| Crystal | System | Method | Remark | Result |
|---|---|---|---|---|
| non-crystalline In-Ga oxide of metal composition In:Ga = 2:1 | O atom (neighbours Ga at 1.88 Å (which has 4 O), In at 2.18 Å (5 O), In at 2.19 Å (6 O), In at 2.22 Å (5 O); 3.11 Å from the defect) at interstitial H (charge -1; as H on metal; nearest metals In at 1.9 Å, In at 2.3 Å, Ga at 3.0 Å, Ga at 3.1 Å and In at 3.2 Å) | HSE06 ΔSCF on r2SCAN geometries | not checked against measurements; a learned potential made the glass; usually not the lowest form at this charge; without the cell's charged background, about 0.2 eV higher per unit of positive charge | O 1s core-level shift (CLS) from the mean O binding energy in the pristine film 0.51 eV |
| GaN(0001) with an overlayer of Al₂O₃ | O atom (bonded to 3 Al at 1.79 to 1.99 Å; 2.6 Å from the defect's centre; 1.6 Å into the amorphous Al2O3 from the interface at the N face (000-1) of GaN) at interstitial H (charge -1; 3.2 Å into the amorphous Al2O3 from the interface at the N face (000-1) of GaN) in a stack | r2SCAN ΔSCF on HSE06 geometries | atoms' shifts narrowly missed their lab check; one small model of the interface; the glass has partly ordered; includes a wider rearrangement of the stack | O 1s core-level shift relative to the same atom in the defect-free structure -0.81 eV |
| α-cristobalite SiO2(101) with 2.4 OSiMe3 and 2.4 OH per nm² | O atom (in a molecule with no bond to the surface; bonded to H and C; donating an H bond to O) of intact adsorbed CF3COOH, coverage 0.61 per nm² | HSE06 ΔSCF on r2SCAN+rVV10 geometries | not checked against measurements; one of several forms of this termination; at best metastable, as a reacted form is lower | O 1s core-level shift with respect to the O atom bound to H and C in gaseous CF₃COOH -2.10 eV |
| non-crystalline In-Ga oxide of metal composition In:Ga = 1:1 | O atom (neighbours Ga at 1.92 Å (which has 5 O), Ga at 2.05 Å (4 O), In at 2.19 Å (6 O), In at 2.21 Å (4 O); 2.43 Å from the defect) at an O vacancy holding one H (charge +1; as H on metal; the missing O was bonded to 1 In and 2 Ga; nearest metals Ga at 1.6 Å, In at 2.1 Å, Ga at 2.1 Å, In at 3.5 Å and Ga at 3.7 Å) | LAK ΔSCF on r2SCAN geometries | not checked against measurements; a learned potential made the glass; without the cell's charged background, about 0.2 eV higher per unit of positive charge | O 1s core-level shift (CLS) from the mean O binding energy in the pristine film 0.41 eV |
| a-In–Ga–Zn–O with cation ratio In:Ga:Zn = 5:1:6 | O atom (neighbours Ga at 1.86 Å (which has 4 O), Ga at 1.92 Å (3 O), In at 2.11 Å (6 O); 3.03 Å from the defect) at an O vacancy with one H 2.7 Å away (charge -1; as H on metal; the missing O was bonded to 1 In, 1 Ga and 1 Zn; the metals nearest to the vacant site are Ga at 1.6 Å, Zn at 1.7 Å, In at 2.3 Å, Zn at 3.2 Å and Zn at 3.7 Å) | LAK ΔSCF on r2SCAN geometries | not checked against measurements; a learned potential made the glass; it may ionize in a larger cell; metals trap two of the electrons, and in HSE06 such forms are almost never as stable as charge +1; without the cell's charged background, about 0.2 eV higher per unit of positive charge | O 1s core-level shift (CLS) from the mean O binding energy in the pristine film 0.24 eV |
| HfO2/SiO2 on Si0.5Ge0.5(001) strained to Si | O atom (bonded to 2 Si at 1.61 to 1.65 Å with an angle of 148°; 2.2 Å from the defect's centre; 1.1 Å into the amorphous SiO2 from the Si0.5Ge0.5/SiO2 interface at the channel's upper face) at an O vacancy (charge 0; 0.1 Å into the amorphous SiO2 from the Si0.5Ge0.5/SiO2 interface at the channel's upper face) in a stack | PBEsol ΔSCF on HSE06 geometries | atoms' shifts narrowly missed their lab check; one small model of the interface; the alloy is an ordered stand-in | O 1s core-level shift relative to the same atom in the defect-free structure -0.10 eV; initial-state contribution to the O 1s core-level shift relative to the same atom without the defect 0.10 eV; final-state component of the O 1s CLS vs. the same atom in the defect-free cell -0.20 eV |
| a-In–Ga–Zn–O with cation ratio In:Ga:Zn = 3:2:1 | O atom (neighbours Ga at 1.88 Å (which has 4 O), Ga at 1.88 Å (4 O), Ga at 2.05 Å (5 O)), undefected host, quenched structure no. 3 | LAK ΔSCF on r2SCAN geometries | not checked against measurements; a learned potential made the glass | O 1s core-level shift (CLS) from the mean O binding energy in the pristine film 0.41 eV |
| amorphous In-Ga oxide (In:Ga = 3:1) | O atom (neighbours In at 2.11 Å (which has 5 O), In at 2.14 Å (5 O), In at 2.25 Å (5 O), In at 2.55 Å (5 O); 2.35 Å from the defect) at an O vacancy (charge +2; the missing O was bonded to 3 In; nearest metals In at 2.2 Å, In at 2.3 Å, In at 2.4 Å, Ga at 3.6 Å and Ga at 3.8 Å) | r2SCAN ΔSCF | not checked against measurements; a learned potential made the glass; includes a lasting rearrangement of the glass; without the cell's charged background, about 0.2 eV higher per unit of positive charge | O 1s core-level shift (CLS) from the mean O binding energy in the pristine film 0.69 eV |
| TiN(111)/Hf₀.₅Zr₀.₅O₂/TiN(111) heterostructure with an orthorhombic Hf₀.₅Zr₀.₅O₂ layer | O atom (bonded to 2 Ti at 2.14 to 2.33 Å and 3 Zr at 2.22 to 2.37 Å; 2.4 Å from the defect's centre; 1.5 Å outside the electrode's outer plane that the polarization points towards) at a Ti vacancy (in the electrode's outer plane that the polarization points towards) in a stack | PBEsol ΔSCF on r2SCAN geometries | atoms' shifts narrowly missed their lab check; one small model of the interface; atoms move off their sites; the stack's own moments are left out; the shift's zero is unsure by a few tenths of an eV | ΔBE O 1s vs. the mean reference line at 3 to 5.5 Å from the metal in pristine o-Hf₀.₅Zr₀.₅O₂ -0.22 eV; initial-state part of the O 1s shift (relative to the mean line 3 to 5.5 Å from the metal in the orthorhombic Hf0.5Zr0.5O2 without the defect) 0.33 eV; final-state (screening) part of the O 1s shift (relative to the mean line 3 to 5.5 Å from the metal in the orthorhombic Hf0.5Zr0.5O2 without the defect) -0.55 eV |
| H–Ge(100)(2×1) with one Ge–H bond per dimer atom | O atom (in C4H10AlO; bonded to C and Al) of the adsorbed product of the step Ge-H* + AlMe2(OiPr) → Ge-AlMe(OiPr)* + CH4, adsorbed at a surface density of 0.78 × 10¹⁴ per cm² | PBEsol ΔSCF on r2SCAN+rVV10 geometries | not checked against measurements; the product may have lower forms | O 1s core-level shift (CLS) referenced to the O with bonded neighbors C and Al in the free Me2Al(OiPr) molecule -1.05 eV |
| a-In–Ga–Zn–O with cation ratio In:Ga:Zn = 1:1:2 | O atom (neighbours Ga at 1.90 Å (which has 4 O), Ga at 1.90 Å (4 O), Ga at 2.04 Å (4 O); 2.67 Å from the defect) at an O vacancy with one H 3.1 Å away (charge -1; as H on metal; the missing O was bonded to 2 Ga and 1 Zn; the metals nearest to the vacant site are In at 1.8 Å, Zn at 2.1 Å, Ga at 2.7 Å, In at 3.0 Å and Ga at 3.1 Å) | HSE06 ΔSCF on r2SCAN geometries | not checked against measurements; a learned potential made the glass; it may ionize in a larger cell; metals trap two of the electrons, and in HSE06 such forms are almost never as stable as charge +1; without the cell's charged background, about 0.2 eV higher per unit of positive charge | O 1s core-level shift (CLS) from the mean O binding energy in the pristine film 0.41 eV |
| monoclinic ZrO2(010) between TiN(001) electrodes with 5.5 more O per nm² | O atom (bonded to 1 Ti at 1.95 Å and 2 Zr at 1.99 to 2.49 Å; 2.8 Å from the defect's centre; 2.0 Å into the monoclinic ZrO2(010) from the electrode's outer plane) at F on N's site (in the electrode's outer plane) in a stack | LAK ΔSCF on r2SCAN geometries | atoms' shifts narrowly missed their lab check; one small model of the interface | O 1s core-level shift relative to the same atom in the defect-free structure -0.32 eV |